Within r2SCAN on r2SCAN+rVV10 geometries, a surface Mo atom (bonded to 10 Mo, and to O and Mo of the adsorbate; level with the adsorbate-free surface's top heavy atom; one of 2 alike) beside reacted MoO2Cl2 (split into ClMo (on Mo), 2 × O (on Mo) and Cl (on Mo)) on bare (110)-oriented molybdenum surface (surface coverage 0.89 nm⁻²) (remark: other products may be lower) is found to have a ground-state q_Bader(Mo) of 0.24 e and a Bader charge of Mo with the core hole (hole charge included) of -0.22 e. Within r2SCAN meta-GGA, molybdenum on the platinum sublattice at the γ_us configuration for (111) slip by 1/6[11-2] in Pt in Fm-3m is found to have a net atomic charge of Mo from Bader analysis, site nearest the fault plane of 1.36 e, a nearest-neighbor distance of Mo on the site nearest the fault plane of 2.726 Å, a molybdenum Bader net charge away from the fault (bulk-like site) of 1.37 e, a nearest-neighbor distance of Mo far from the fault of 2.734 Å and a defect relaxation volume away from the fault, in the bulk-like region of -0.3 Å³. Within r2SCAN meta-GGA, a Mo dopant on a Ta site (Mo_Ta) in TaN in P-6m2 is found to have a q_Bader(Mo) of 1.12 e, a Mo magnetic moment of 0.0 μ_B, a relaxation volume of -1.7 Å³, a minimum Mo-N distance of 2.22 Å and a minimum Mo-Ta distance of 2.87 Å. Mo migration by the interstitial mechanism in NbN in P-6m2 was studied in r2SCAN meta-GGA, where its Bader charge on Mo in the most stable configuration equals 0.63 e, its magnetic moment of Mo in the lowest-energy state equals 0.0 μ_B, its defect-induced volume change upon relaxation, lowest-energy state equals 28.6 Å³, its nearest molybdenum-nitrogen separation in the lowest-energy state equals 1.90 Å and its nearest molybdenum-niobium separation in the lowest-energy state equals 2.26 Å. A Mo atom (bonded to 2 O at 2.06 to 2.15 Å and 6 Mo at 2.51 to 3.19 Å; in the electrode's outer plane) in a stack of Mo(110)/a-Al2O3/Mo(110) stack with 6.2 extra O atoms per nm² was studied in r2SCAN meta-GGA (remark: one small model of the interface; the stack has a lower, rebuilt form), where its q_Bader(Mo) in the ground state equals 0.59 e. A Mo atom (in ClMoO2; bonded to 2 O and Cl, and to 3 O of the surface) of the adsorbed product of the step O-H* + MoO2Cl2 → O-MoO2Cl* + HCl on surface-hydroxylated m-HfO2(001) (7.6 OH_br/nm²) (surface coverage 0.95 nm⁻²) was studied in r2SCAN on r2SCAN+rVV10 geometries (remark: the product may have lower forms), where its ground-state q_Bader(Mo) equals 2.68 e. one Mo atom on freestanding graphene containing a 55-77 Stone-Wales defect (at the relaxed adatom position) was studied in r2SCAN+rVV10, where its net atomic charge of Mo from Bader analysis equals 1.26 e, its μ_Mo (Hirshfeld) equals 1.35 μ_B, its spin moment of the whole cell (N↑ − N↓) equals 2 μ_B and its shortest Mo-C distance equals 1.97 Å. Within r2SCAN meta-GGA, Mo_i in amorphous Si4O5N2 (charge state +3, ground-state site in each structural model, averaged over models) (remark: a learned potential made the glass) is found to have a net atomic charge of Mo from Bader analysis of 1.73 e and a spin moment of the whole cell (N↑ − N↓) of 3 μ_B. Within r2SCAN on r2SCAN+rVV10 geometries, a Mo atom (bonded to 6 F, and to Ti of the surface) of intact adsorbed MoF6 on O-terminated TiN(111) (1 ML of O on the sites of the next N layer, with H on one third of the O atoms) (surface coverage 1.08 nm⁻²) (remark: an idealized termination; may be in another magnetic state; a bond of the surface opens) is found to have a ground-state q_Bader(Mo) of 2.48 e, a Bader charge of Mo with the core hole (hole charge included) of 2.14 e, a ground-state local spin moment of Mo of 0.00 μ_B, a Mo local magnetic moment (spin part, with core hole) of 1.83 μ_B and a ΔN_Bader of the adsorbate (core-hole state minus ground state, overestimates charge transfer) of 1.25. Within r2SCAN on r2SCAN+rVV10 geometries, a Mo atom (in ClMoO2; bonded to 2 O and Cl, and to 2 O of the surface) of the adsorbed product of the step O-H* + MoO2Cl2 → O-MoO2Cl* + HCl on hydroxylated hexagonal La2O3(0001), with 10.0 OH per nm² (coverage 0.83 per nm²) (remark: one of several forms of this termination; the surface is metastable, as it has a lower form; the product may have lower forms; a little less sure, as it converged slowly) is found to have a Bader charge of Mo with the core hole (hole charge included) of 2.28 e and a ΔN_Bader of the adsorbate (core-hole state minus ground state, overestimates charge transfer) of 0.59. an extra Mo atom in fluorosilicate glass (SiOF) with 7% F (q = 0 e, averaged over the simulation cells) was studied in r2SCAN meta-GGA (remark: the glass is a bond-switching model), where its Mo Bader charge, initial configuration of migration equals 1.06 e, its total magnetisation at the starting point of the migration path equals 4 μ_B, its minimum Mo–neighbour separation at the beginning of the migration path equals 1.97 Å and its strain energy of the glass in the initial state of migration equals 6.37 eV. Within r2SCAN meta-GGA, an extra Mo atom in phosphosilicate glass with one P to eight Si (charge +2, mean over cells' lowest sites) (remark: the glass is a bond-switching model) is found to have a net atomic charge of Mo from Bader analysis of 1.52 e and a spin moment of the whole cell (N↑ − N↓) of 4 μ_B. A Mo atom (in ClMoO; bonded to O and Cl, and to 2 Ru of the surface) of reacted MoOCl4 (split into ClMoO (on Ru) and 3 × Cl (on Ru)) on bare (0001)-oriented ruthenium surface (surface coverage 0.99 nm⁻²) was studied in r2SCAN on r2SCAN+rVV10 geometries (remark: other products may be lower), where its ground-state q_Bader(Mo) equals 1.39 e, its Bader charge of Mo with the core hole (hole charge included) equals 0.97 e and its ΔN_Bader of the adsorbate (core-hole state minus ground state, overestimates charge transfer) equals 1.26. Mo_i in amorphous Ni50Ta50 (relaxed from the largest voids, site-averaged) was studied in r2SCAN meta-GGA (remark: a learned potential made the glass), where its q_Bader(Mo) at the lowest-barrier saddle point equals -0.24 e, its Mo Bader volume in the transition state for the lowest-barrier migration hop equals 16.7 Å³, its magnetic moment on Mo at the transition state for the lowest-energy-barrier hop equals 0.0 μ_B and its nearest-neighbour distance of Mo at the saddle point of the lowest-barrier hop equals 2.42 Å. Mo diffusing by the vacancy mechanism in TaSi2 in P6_222 (substitutional on the Ta site, paired with V_Ta) was studied in r2SCAN meta-GGA, where its Bader charge on Mo in the most stable configuration equals 0.24 e, its magnetic moment of Mo in the lowest-energy state equals 0.0 μ_B, its defect-induced volume change upon relaxation, lowest-energy state equals -7.8 Å³, its nearest molybdenum-silicon separation in the lowest-energy state equals 2.56 Å and its nearest molybdenum-tantalum separation in the lowest-energy state equals 3.22 Å. A Mo atom (in F4Mo; bonded to 4 F, and to Co of the surface) of reacted MoF6 (split into F4Mo (on Co and Si) and 2 × F (on Si)) on clean CoSi2(111) surface with Si–Co–Si trilayer termination (surface coverage 0.91 nm⁻²) was studied in r2SCAN on r2SCAN+rVV10 geometries (remark: other products may be lower), where its ground-state q_Bader(Mo) equals 2.06 e, its Bader charge of Mo with the core hole (hole charge included) equals 1.66 e and its ΔN_Bader of the adsorbate (core-hole state minus ground state, overestimates charge transfer) equals 1.28.